r2SCAN+rVV10 predicts that a surface Zr atom (bonded to 6 O, and to O of the adsorbate; 1.1 Å below the adsorbate-free surface's top heavy atom) beside intact adsorbed SiMe3(OMe) on bare (-111) surface of monoclinic ZrO2 (surface coverage 0.75 nm⁻²) (remark: at best metastable, as a reacted form is lower) has a minimum Zr–O bond length of 2.10 angstrom, a length of the longest zirconium–oxygen bond of 2.31 angstrom and a surface–adsorbate Zr–O bond length of 2.38 angstrom.